* *HCOO → *HCO + *O over Pt(111): RPBE//rev-vdW-DF2 intrinsic activation energy of the surface step, from the adsorbed reactant 1.79 eV